- BiAuO$_{2}$ (C2/m), neutral gold monovacancy (site 2 of 2), 32-atom cell, μ$_{i}$ = μ$_{i}$(pure element): SevenNet-l3i5 (machine-learned potential) defect formation energy -0.50 eV
- Rh$_{5}$Sc$_{2}$B$_{2}$Ge (P4/mbm), substitutional zirconium on the scandium site, substitution level 1/8: PET-OMat-S (machine-learned potential) substitution energy 0.37 eV
- La$_{3}$Li$_{4}$SbO$_{8}$ (I4mm): DFT-r2SCAN hole mass (harmonic mean over directions) 0.195 m_e
- Mg$_{2}$SiO$_{4}$ (Cmc2$_{1}$), substitutional tin on the magnesium site (4-fold site), substitution level 1/20: DFT (LDA) computed widest gap near the Fermi level 2.373 eV, computed gap between filled and empty levels 2.373 eV [experiment: undoped Mg2SiO4 (forsterite, Pnma): band gap = 8.7 eV (300 K, normal-incidence specular reflectance)]
- In$_{5}$N$_{2}$PAs$_{2}$ (Imm2), (100)-oriented surface, slab thickness = 3.9 Å: DFT-PBEsol electron affinity 3.91 eV
- AlAu$_{6}$Y (C2/m): DFT-PBEsol elastic Debye temperature 174.6 K
- half-Heusler TiPtGe (F-43m), Au substituting for Ti, 1 in 8: DFT-r2SCAN lattice constant a 5.979 Å, mean distance from the doped site to its 4 nearest neighbours 2.676 Å, change in volume per atom 1.510 %
- ZnCdSb2Te4Cl2 (C2/m): HISS mean electron mass 0.22 electron masses
- Hf$_{2}$Ge (P$\bar{6}$2m), neutral hafnium monovacancy (11-fold site), 27 atoms per supercell: DFT-PBEsol density of states within about 0.4 eV of the Fermi level 0.683 states/eV per atom
- TaMn (Pm-3m): r2SCAN+rVV10 volume 14.0 Å³ per atom
- La4Sn2O (I4/mmm), (100) surface, 7.2 Å film: HSE12s (remark: doubtful: it includes the strain energy of another functional's geometry) surface energy 0.92 J/m²
- Pd$_{13}$Te$_{3}$ (Fd$\bar{3}$m), substitutional phosphorus on the tellurium site (site 1 of 2), substitution level 1/6: r2SCAN-L density of states within about 0.4 eV of the Fermi level 0.609 states/eV per atom
- Mo$_{4}$Se$_{5}$Te$_{3}$ (Pm), neutral tellurium monovacancy (site 2 of 3), 24 atoms per supercell: r2SCAN+rVV10 mean outward shift of the defect site's first shell of neighbours -0.074 Å, largest shift of a host atom 0.099 Å
- MgSrBa$_{2}$ (P4/mmm), (110)-oriented surface, slab thickness = 15.3 Å: DFT-r2SCAN density of states within about 0.2 eV of the Fermi level 1.293 states/eV per atom
- BeCdHgS3 (P3m1), neutral S vacancy (next to 3 Cd and 1 Hg), 24-atom cell: TPSS computed widest gap near the Fermi level 1.294 eV, computed gap between filled and empty levels 1.294 eV
- Ba2LaTaO6 (C2/m), Hf substituting for La, 1 in 4: DFT-HSE06 computed gap between filled and empty levels 0.000 eV